Simulation summary

Task: estimate the r²SCAN result for HfYK2S4 (P2/m, no. 10).
Answer: Fermi-level DOS including spin-orbit effects 0.31 per eV per atom and cohesive energy with SOC 4.85 eV/atom

Q: What does r²SCAN give for Y5Cu2Te (I4/mcm)?
A: The principal EFG component V_zz at the Cu site is 3.17 ×10²¹ V/m², the copper electric field gradient (EFG) asymmetry parameter is 0.55, the Cu quadrupolar coupling magnitude is 16.8 MHz, the highest ν_NQR(Cu) is 8.84 MHz, the principal EFG component V_zz at the Te site is -2.03 ×10²¹ V/m² and the tellurium electric field gradient (EFG) asymmetry parameter is 0.00.

Task: estimate the r²SCAN result for SnIr2LaP (P4/nmm, no. 129).
Answer: unscreened plasma energy of the conduction electrons 3.62 eV, minimum unscreened plasma energy over polarizations 2.47 eV, energy of the lowest-lying plasmon 16.46 eV, solar absorptance of an opaque sample 50 %, visible light transmittance of a 10 nm film 34 % and bandwidth of hyperbolic dispersion 0.00 eV

Q: What does r2SCAN+rVV10 give for MgH4S2I2 (Cmm2, no. 35)?
A: The average Bader volume of Mg is 6.2 Å³, the average Bader volume of H is 6.6 Å³, the average Bader volume of S is 28.1 Å³ and the average Bader volume of I is 49.0 Å³.

Q: What does r²SCAN give for RuAg2SrF8 (P2/m, no. 10)?
A: The maximum integrated spin magnetization within an atomic sphere is 1.12 μB.

Task: estimate the r2SCAN+U+rVV10 result for VPuNaCl6 (P-31c, no. 163).
Answer: absolute value of the spin moment μ_S at the Pu site (SOC included) 4.55 μB, absolute value of the spin moment μ_S at the V site (SOC included) 2.48 μB and net spin magnetisation including spin-orbit coupling 3.00 μB per formula unit

Task: estimate the r²SCAN result for Ga6Mn6Zr (Imm2, no. 44).
Answer: Zr 4d PDOS per atom integrated over occupied states 3.1, barycentre of the filled part of the Zr 4d band referenced to the Fermi energy -2.26 eV, Mn 3d PDOS per atom integrated over occupied states 5.7, barycentre of the filled part of the Mn 3d band referenced to the Fermi energy -2.80 eV, Ga 4s PDOS per atom integrated over occupied states 1.2 and barycentre of the filled part of the Ga 4s band referenced to the Fermi energy -6.64 eV

Q: What does r2SCAN+rVV10 give for CuC6N2H4SCl (Ima2)?
A: The modulus of rigidity (G) is 7.7 GPa, the tensile modulus is 20.6 GPa, the Poisson's coefficient ν is 0.35, the crystallographic density D_x is 2.24 g cm⁻³, the bulk modulus (K) is 19.1 GPa and the universal anisotropy factor A_U is 8.2.

Task: estimate the HSE result for Ba4PoSeI2 (P2/m, no. 10).
Answer: computed SOC-corrected band gap 0.00 eV

Task: estimate the r²SCAN result for Cr2Mo6V3 (C2/m, no. 12).
Answer: net magnetic moment μ 0.0 μB per atom

Q: What does r²SCAN give for GaMgLa (Pnma, no. 62)?
A: The La-5d N(E_F) per eV per La atom is 0.36, the La-4f N(E_F) per eV per La atom is 0.047, the Ga-4s N(E_F) per eV per Ga atom is 0.015 and the Ga-4p N(E_F) per eV per Ga atom is 0.22.

Task: estimate the r2SCAN+rVV10 result for VMoSe4 (P-6m2).
Answer: mean Bader charge on vanadium atoms 1.36 e, mean Bader charge on molybdenum atoms 1.07 e and mean Bader charge on selenium atoms -0.61 e